Simulation summary

r2SCAN+rVV10 run on PbSe3 (space group P21/m), (001) surface plane, terminated by Se over Se and Se, from the bulk band edges finished: ionization potential (IP) = 4.80 eV